formula; case; functional; remark; C 1s binding energy (referenced to the vacuum level of the adsorbate-free surface, calibrated to one measured line) [eV]
dehydrated a-SiO2 (strained, exposed Si sites, 1.4 free OH nm⁻²); C atom (bonded to H, N and C) of intact adsorbed pyrrole, adsorption density 0.69 nm⁻²; PBEsol ΔSCF on r²SCAN+rVV10 geometries; "its lab check passed, but had no case like this; one small patch, and a learned potential made the glass; the surface is metastable, as it has a lower form; less sure, as electrons probably drifted into a level that the hole pulls down"; 292.61